Relaxed structures from a DFT study of atomic O adsorbed on Si-terminated Mo3Si(110) precovered with 8.9 O per nm²

They can include metastable forms and reference structures, such as a clean host or a free molecule. Learned potentials proposed many of the starting structures, and made any amorphous part.

A slab (Mo48O13Si24), relaxed in rev-vdW-DF2 with the first 32 atoms held:
85
Lattice="11.9807 0 0 -3.9936 11.2955 0 0 0 22.5" pbc="T T F"
Si 5.99 0 6
Si 9.984 1.412 6
Si 1.997 2.824 6
Si 5.99 4.236 6
Si -1.997 5.648 6
Si 1.997 7.06 6
Si 5.99 8.472 6
Si -1.997 9.884 6
Mo 0.499 0.706 6.865
Mo 3.494 0.706 6.865
Mo -0.499 3.53 6.865
Mo 8.486 3.53 6.865
Mo 4.493 6.354 6.865
Mo 7.488 6.354 6.865
Mo 0.499 9.178 6.865
Mo 3.494 9.178 6.865
Mo 7.987 0.706 7.729
Mo 5.99 2.118 7.729
Mo 3.994 3.53 7.729
Mo 1.997 4.942 7.729
Mo 0 6.354 7.729
Mo -1.997 7.766 7.729
Mo 7.987 9.178 7.729
Mo 5.99 10.589 7.729
Mo 1.498 2.118 8.594
Mo 10.483 2.118 8.594
Mo 6.489 4.942 8.594
Mo 9.485 4.942 8.594
Mo 2.496 7.766 8.594
Mo 5.491 7.766 8.594
Mo -1.498 10.589 8.594
Mo 1.498 10.589 8.594
Si 4.012 1.42 9.437
Si 7.995 2.834 9.482
Si -0.003 4.229 9.473
Si 3.994 5.659 9.476
Si 7.978 7.057 9.476
Si 0.013 8.46 9.451
Si 3.992 9.878 9.466
Si 7.989 11.282 9.454
Mo 9.475 0.645 10.332
Mo 6.549 0.732 10.302
Mo 2.566 3.559 10.289
Mo -1.442 6.387 10.324
Mo -2.493 9.105 10.298
Mo 5.486 3.464 10.353
Mo 1.479 6.282 10.368
Mo 6.553 9.211 10.365
Mo 1.939 0.761 11.145
Mo -0.082 10.685 11.136
Mo -0.051 2.137 11.175
Mo 9.921 3.571 11.204
Mo 7.924 5.023 11.186
Mo 5.882 6.41 11.175
Mo 3.89 7.864 11.168
Mo 1.864 9.254 11.168
Mo -0.554 7.883 12.149
Mo 4.365 10.61 12.149
Mo 4.481 2.131 12.192
Mo 7.46 2.093 12.189
Mo 0.554 4.928 12.228
Mo 3.475 4.974 12.16
Mo 8.506 7.802 12.189
Mo 7.519 10.537 12.207
Si 5.82 0.027 12.717
Si 1.873 2.828 12.692
Si 6.114 4.276 12.748
Si -1.944 5.567 12.719
Si 2.082 7.117 12.745
Si 5.97 8.355 12.747
Si -2.028 10.045 12.712
Si 10.134 1.437 12.758
O 4.458 8.781 13.243
O 9.191 2.68 13.277
O 5.21 5.551 13.261
O 8.534 5.947 13.263
O 1.198 8.402 13.256
O 3.28 3.201 13.543
O 7.227 0.391 13.575
O 6.026 2.876 13.62
O 2.072 5.713 13.625
O -0.634 6.099 13.574
O -1.935 8.599 13.578
O 7.28 8.848 13.626
O 6.025 11.288 13.557

A slab (Mo48O13Si24), relaxed in rev-vdW-DF2 with the first 32 atoms held:
85
Lattice="11.9807 0 0 -3.9936 11.2955 0 0 0 22.5" pbc="T T F"
Si 5.99 0 6
Si 9.984 1.412 6
Si 1.997 2.824 6
Si 5.99 4.236 6
Si -1.997 5.648 6
Si 1.997 7.06 6
Si 5.99 8.472 6
Si -1.997 9.884 6
Mo 0.499 0.706 6.865
Mo 3.494 0.706 6.865
Mo -0.499 3.53 6.865
Mo 8.486 3.53 6.865
Mo 4.493 6.354 6.865
Mo 7.488 6.354 6.865
Mo 0.499 9.178 6.865
Mo 3.494 9.178 6.865
Mo 7.987 0.706 7.729
Mo 5.99 2.118 7.729
Mo 3.994 3.53 7.729
Mo 1.997 4.942 7.729
Mo 0 6.354 7.729
Mo -1.997 7.766 7.729
Mo 7.987 9.178 7.729
Mo 5.99 10.589 7.729
Mo 1.498 2.118 8.594
Mo 10.483 2.118 8.594
Mo 6.489 4.942 8.594
Mo 9.485 4.942 8.594
Mo 2.496 7.766 8.594
Mo 5.491 7.766 8.594
Mo -1.498 10.589 8.594
Mo 1.498 10.589 8.594
Si -0.012 4.264 9.447
Si 7.977 11.262 9.433
Si 4.007 1.404 9.461
Si 8 2.845 9.487
Si 3.98 5.623 9.466
Si 7.987 7.05 9.464
Si 0.017 8.489 9.48
Si 3.987 9.883 9.499
Mo 2.549 3.54 10.333
Mo 5.475 3.458 10.316
Mo -1.456 6.404 10.329
Mo -2.508 9.109 10.303
Mo 6.548 9.204 10.307
Mo 9.468 0.638 10.353
Mo 6.557 0.772 10.357
Mo 1.466 6.288 10.358
Mo -0.045 2.155 10.999
Mo 1.898 0.725 11.099
Mo 5.896 6.367 11.147
Mo 9.918 3.519 11.22
Mo 7.913 5.021 11.192
Mo 3.92 7.773 11.182
Mo 1.926 9.239 11.201
Mo -0.078 10.691 11.191
Mo 0.485 4.919 12.146
Mo 7.493 10.587 12.13
Mo 4.352 2.136 12.161
Mo 7.507 2.239 12.201
Mo 3.429 4.791 12.197
Mo 8.414 7.809 12.17
Mo -0.552 7.912 12.152
Mo 4.574 10.659 12.203
Si 5.89 4.331 12.729
Si -1.958 5.621 12.696
Si 5.817 8.462 12.714
Si -2.071 10.032 12.718
Si 2.064 11.282 12.723
Si 2.142 7.096 12.777
Si 1.377 2.602 13.04
Si 10.738 1.762 13.214
O 9.372 2.735 13.22
O 1.197 8.371 13.246
O 4.538 0.313 13.261
O 8.515 5.942 13.254
O 10.218 0.203 13.528
O 2.933 3.007 13.538
O -0.633 6.121 13.548
O 7.397 0.495 13.573
O 6.058 2.924 13.616
O 2.028 5.631 13.567
O -1.992 8.577 13.568
O 7.208 8.846 13.568
O 0.12 2.195 14.147

A slab (Mo48O13Si24), relaxed in rev-vdW-DF2 with the first 32 atoms held:
85
Lattice="11.9807 0 0 -3.9936 11.2955 0 0 0 22.5" pbc="T T F"
Si 5.99 0 6
Si 9.984 1.412 6
Si 1.997 2.824 6
Si 5.99 4.236 6
Si -1.997 5.648 6
Si 1.997 7.06 6
Si 5.99 8.472 6
Si -1.997 9.884 6
Mo 0.499 0.706 6.865
Mo 3.494 0.706 6.865
Mo -0.499 3.53 6.865
Mo 8.486 3.53 6.865
Mo 4.493 6.354 6.865
Mo 7.488 6.354 6.865
Mo 0.499 9.178 6.865
Mo 3.494 9.178 6.865
Mo 7.987 0.706 7.729
Mo 5.99 2.118 7.729
Mo 3.994 3.53 7.729
Mo 1.997 4.942 7.729
Mo 0 6.354 7.729
Mo -1.997 7.766 7.729
Mo 7.987 9.178 7.729
Mo 5.99 10.589 7.729
Mo 1.498 2.118 8.594
Mo 10.483 2.118 8.594
Mo 6.489 4.942 8.594
Mo 9.485 4.942 8.594
Mo 2.496 7.766 8.594
Mo 5.491 7.766 8.594
Mo -1.498 10.589 8.594
Mo 1.498 10.589 8.594
Si 4.013 1.428 9.443
Si 0.009 0.006 9.475
Si 7.993 2.814 9.46
Si -0.008 4.225 9.471
Si 4.001 5.652 9.482
Si 7.976 7.066 9.467
Si 0.004 8.464 9.454
Si 3.992 9.87 9.462
Mo 9.469 0.64 10.326
Mo 6.552 0.722 10.3
Mo 2.552 3.566 10.341
Mo 1.482 6.295 10.335
Mo -1.441 6.38 10.3
Mo -2.502 9.098 10.313
Mo 5.498 3.466 10.361
Mo 6.549 9.234 10.36
Mo 7.925 5 11.15
Mo -0.063 10.677 11.136
Mo 1.959 0.774 11.162
Mo -0.067 2.18 11.196
Mo 9.878 3.564 11.183
Mo 5.914 6.418 11.195
Mo 3.902 7.855 11.175
Mo 1.87 9.235 11.171
Mo 4.572 2.135 12.2
Mo 7.468 2.081 12.182
Mo 0.408 4.971 12.177
Mo 3.475 4.985 12.172
Mo -0.556 7.812 12.167
Mo 8.548 7.78 12.194
Mo 4.359 10.59 12.152
Mo 7.531 10.59 12.21
Si 5.837 0.002 12.728
Si 10.062 1.377 12.714
Si 9.835 5.661 12.711
Si 2.053 7.076 12.728
Si 6.005 8.387 12.728
Si -2.013 10.062 12.704
Si 2.009 2.684 12.76
Si 6.202 4.336 12.799
O 4.482 8.761 13.24
O 9.226 2.671 13.27
O 0.506 3.146 13.256
O 5.197 5.555 13.267
O 1.199 8.366 13.27
O 7.238 0.372 13.589
O 6.084 2.906 13.621
O 3.345 3.238 13.57
O 1.992 5.662 13.589
O -0.758 6.058 13.573
O -1.916 8.625 13.576
O 7.331 8.86 13.602
O 6.015 11.257 13.569

A slab (Mo48O13Si24), relaxed in rev-vdW-DF2 with the first 32 atoms held:
85
Lattice="11.9807 0 0 -3.9936 11.2955 0 0 0 22.5" pbc="T T F"
Si 5.99 0 6
Si 9.984 1.412 6
Si 1.997 2.824 6
Si 5.99 4.236 6
Si -1.997 5.648 6
Si 1.997 7.06 6
Si 5.99 8.472 6
Si -1.997 9.884 6
Mo 0.499 0.706 6.865
Mo 3.494 0.706 6.865
Mo -0.499 3.53 6.865
Mo 8.486 3.53 6.865
Mo 4.493 6.354 6.865
Mo 7.488 6.354 6.865
Mo 0.499 9.178 6.865
Mo 3.494 9.178 6.865
Mo 7.987 0.706 7.729
Mo 5.99 2.118 7.729
Mo 3.994 3.53 7.729
Mo 1.997 4.942 7.729
Mo 0 6.354 7.729
Mo -1.997 7.766 7.729
Mo 7.987 9.178 7.729
Mo 5.99 10.589 7.729
Mo 1.498 2.118 8.594
Mo 10.483 2.118 8.594
Mo 6.489 4.942 8.594
Mo 9.485 4.942 8.594
Mo 2.496 7.766 8.594
Mo 5.491 7.766 8.594
Mo -1.498 10.589 8.594
Mo 1.498 10.589 8.594
Si 3.998 5.659 9.45
Si -0.002 0.012 9.457
Si 3.988 1.393 9.469
Si 7.978 2.822 9.471
Si 0.01 4.228 9.463
Si 7.986 7.036 9.478
Si -0.012 8.466 9.453
Si 4.009 9.889 9.459
Mo 9.498 0.649 10.302
Mo 5.463 3.468 10.322
Mo 2.559 3.555 10.312
Mo 1.489 6.294 10.292
Mo -2.519 9.095 10.332
Mo 6.547 9.206 10.333
Mo 6.555 0.725 10.373
Mo -1.432 6.371 10.369
Mo 1.873 0.709 11.136
Mo 1.921 9.21 11.136
Mo -0.021 2.241 11.228
Mo 9.912 3.57 11.152
Mo 7.895 4.975 11.214
Mo 5.888 6.407 11.171
Mo 3.926 7.87 11.176
Mo -0.094 10.604 11.17
Mo 4.416 2.057 12.142
Mo 3.436 5.075 12.091
Mo 7.475 2.041 12.23
Mo 0.547 4.952 12.175
Mo -0.478 7.677 12.215
Mo 8.441 7.745 12.177
Mo 4.522 10.624 12.188
Mo 7.447 10.663 12.176
Si 9.935 1.562 12.708
Si 2.2 2.782 12.746
Si 5.975 4.197 12.704
Si 1.949 7.205 12.732
Si 6.025 8.39 12.736
Si -1.918 9.864 12.715
Si 9.97 5.402 12.801
Si 1.971 11.035 12.797
O 4.468 0.262 13.247
O 0.641 3.081 13.238
O 5.178 5.539 13.241
O -2.75 11.188 13.229
O 8.476 5.929 13.265
O 4.529 8.774 13.277
O 10.051 0.129 13.583
O 7.264 0.35 13.625
O 5.969 2.794 13.589
O 2.095 5.752 13.582
O -0.695 5.981 13.622
O -1.937 8.451 13.58
O 7.328 8.943 13.597
